| Crystal | System | Method | Remark | Transition level above valence band of amorphous HfO2 (+2/+1) [eV] |
|---|---|---|---|---|
| extra O atom at an interstitial site near the amorphous HfO2/amorphous Al2O3 interface | 3.2 Å into amorphous HfO2 from interface 2, bonded to 1 Al + 1 Hf + 1 O at charge +2 and to 1 Al + 2 Hf at charge -2 | TASK | one site in one model; one charge is only metastable; the glass itself may hold the carrier; includes a wider rearrangement of the stack; not converged with the cell's size; its depth differs with its charge; the same calculation in HSE06 missed its lab check | -0.27 |